First-principles data

We ran HSE06 hybrid DFT on a (010) slab of PSbSnSr$_2$ (P2$_1$/m, No. 11) (13.2 Å film) and found that its theoretical min. direct gap is 0.864 eV.